DFT results

Within PBEsol, ScHfRuCo [F-43m, #216] is found to have a lowest ω<sub>opt</sub>(Γ) (< 0 if imaginary) of 161.3 1/cm, an e-ph coupling constant of 0.097 and a mean free path of electrons at 300 K of 29.93 nm. Within r2SCAN, Au<sub>2</sub>Ga<sub>2</sub>SeS<sub>3</sub> [Cm, #8] (remark: without LO-TO splitting) is found to have an ω<sub>max</sub>(Γ) of 371 1/cm. W3Fe5 [P4/mmm] was studied in HSE06, where its V/N equals 13.5 Å^3/atom. Within PBEsol, Ca<sub>2</sub>Sn<sub>2</sub>SiP [P4mm, #99] is found to have a bulk elastic modulus of 43 GPa. Within MACE-MPA-0 (machine-learned potential), Mg4SSeTe2 [P3m1] is found to have a G<sub>H</sub> of 15.46 GPa, an E<sub>VRH</sub> of 41.56 GPa, a C11 of 66.04 GPa, a C12 of 35.74 GPa, a C13 of 30.41 GPa and a C33 of 74.84 GPa. MnNiIrPt [Pmmm] was studied in r2SCAN, where its V/N equals 13.4 Å^3/atom. In<sub>3</sub>Te<sub>4</sub> [R-3m, #166] (-1% biaxial strain parallel to (0001)) was studied in r²SCAN+D3(BJ), where its V/N equals 30.7 Å^3/atom. WAl2 [Cmcm] was studied in MACE-MPA-0 (machine-learned potential), where its formation energy per atom equals -0.10 eV/atom. MgCd<sub>3</sub>O<sub>4</sub> [P-43m, #215] was studied in PBEsol, where its calculated E<sub>gap</sub> equals 0.40 eV. PtNi<sub>3</sub> [R-3m, #166] ([1-100], [0001] shear strain component = +1.5%) was studied in HISS (remark: doubtful: the cell isn't fully relaxed), where its calculated E<sub>gap</sub> equals 0.00 eV. Sr<sub>4</sub>CaCdO<sub>6</sub> [C2/m, #12] was studied in PBEsol (remark: doubtful), where its directionally averaged hole effective mass (harmonic mean) equals 1.464 m_e. Within PBEsol, In<sub>4</sub>AsPSb<sub>2</sub> [I-4, #82] is found to have a polycrystalline longitudinal sound velocity of 3.884 km s⁻¹, a v<sub>t</sub> (polycrystal) of 2.097 km s⁻¹ and a θ<sub>D</sub> from elastic constants of 223.2 K. CsAuHgTe<sub>2</sub> [Cmme, #67] was studied in HSE06, where its lowest ω<sub>opt</sub>(Γ) (< 0 if imaginary) equals 23.90 1/cm. CaPdH2 [R-3m] was studied in RPA@r²SCAN, where its formation energy per atom equals -0.48 eV/atom. Within r2SCAN, InGaTe2 [P4/mmm] (at 3 GPa) is found to have a lattice parameter a of 4.216 Å, a length of lattice vector c of 5.950 Å, a theoretical density of 6.905 g/cm^3, an average nearest-neighbor distance of 2.975 Å, a smallest first-neighbour distance of gallium of 2.975 Å and a maximum first-shell bond length around gallium of 2.981 Å. Within r2SCAN, InGaPAs [Pmm2, #25] is found to have a lowest ω<sub>opt</sub>(Γ) (< 0 if imaginary) of 48.58 1/cm. Within HSE12, Co<sub>3</sub>SiAl<sub>2</sub> [P4/mmm, #123] (remark: doubtful; without LO-TO splitting) is found to have an ω<sub>max</sub>(Γ) of 392 1/cm. Within PBEsol, SrGa<sub>6</sub> [P4/mmm, #123] (remark: without LO-TO splitting) is found to have an ω<sub>max</sub>(Γ) of 261 1/cm. Within PBEsol, Zn3CdS2Se2 [Cm] is found to have a polycrystalline longitudinal sound velocity of 4.493 km s⁻¹, a v<sub>t</sub> (polycrystal) of 2.269 km s⁻¹ and a θ<sub>D</sub> from elastic constants of 269.9 K. Experimentally, Al2Se3 (α) has a density of 3.91 g/cm³. Within r2SCAN, dialuminum triselenide (Al<sub>2</sub>Se<sub>3</sub>) [R-3, #148] is found to have a theoretical density of 4.616 g/cm^3, an average nearest-neighbor distance of 2.538 Å, a lattice parameter a of 6.354 Å, a length of lattice vector c of 17.96 Å and a Se-site bond length averaged over the 4 nearest neighbours of 2.559 Å. LiAgTe [Cmme] was studied in HSE06, where its formation energy per atom equals -0.62 eV/atom. ZnAlGaO<sub>4</sub> [Imma, #74] was studied in r2SCAN, where its theoretical density equals 5.436 g/cm^3, its average nearest-neighbor distance equals 1.932 Å, its lattice parameter a equals 5.760 Å, its lattice parameter b equals 5.835 Å, its length of lattice vector c equals 8.220 Å and its average distance from Ga to its 6 nearest neighbors equals 1.981 Å. Within Stillinger-Weber (force field), Cd<sub>2</sub>ZnS<sub>2</sub>Te [Imm2, #44] is found to have a V/N of 25.9 Å^3/atom. BeCd<sub>3</sub>S<sub>2</sub>Te<sub>2</sub> [R3m, #160] was studied in r2SCAN, where its V/N equals 27.0 Å^3/atom. Within HSE06, NaZrRhSn [F-43m, #216] is found to have a V/N of 17.9 Å^3/atom. CdGePAs [I212121] was studied in PBEsol, where its formation energy per atom equals -0.07 eV/atom. Within PBEsol, MgScIrPt [F-43m, #216] (remark: without LO-TO splitting) is found to have an ω<sub>max</sub>(Γ) of 311 1/cm. Within r2SCAN, La<sub>2</sub>AlSi<sub>2</sub> [Immm, #71] (fixed La<sub>2</sub>InSi<sub>2</sub> cell) is found to have a ρ(300 K) of 80.5 μΩ·cm. Within vdW-DF3-opt2, TaMo<sub>5</sub> [Cmmm, #65] is found to have a V/N of 15.8 Å^3/atom. AgCu<sub>5</sub> [Cmmm, #65] was studied in r2SCAN, where its V/N equals 12.4 Å^3/atom. Within SevenNet-l3i5 (machine-learned potential), K<sub>2</sub>SCl<sub>4</sub> [I4/mmm, #139] is found to have a G<sub>H</sub> of 5.45 GPa, an E<sub>VRH</sub> of 13.81 GPa, a C11 of 23.86 GPa, a C12 of 3.85 GPa, a C13 of 4.17 GPa and a C33 of 17.81 GPa. Within r²SCAN+rVV10+SOC, B<sub>2</sub>Al<sub>3</sub>P<sub>3</sub>Sb<sub>2</sub> [R3m, #160] (remark: doubtful: it includes the strain energy of another functional's geometry) is found to have a formation energy per atom of -0.08 eV/atom.